{"formula": "Mg2BeHgZn2Te6", "sg": "No. 5", "case": "shear strain of +2.25% between the [100] and [010] directions", "xc": "DD-r2SCANH", "theoretical band gap [eV]": 2.33}
{"formula": "Mg3HgS4", "sg": "No. 215", "xc": "r2SCAN+D4", "volume [Å³/atom]": 23.1}